Task: estimate the LDA result for I_Se in 1T-Se₂Sn in P3̄m1 (substituted fraction x = 1/18) (remark: doubtful: it includes the strain energy of another functional's geometry).
Answer: substitutional energy -0.42 eV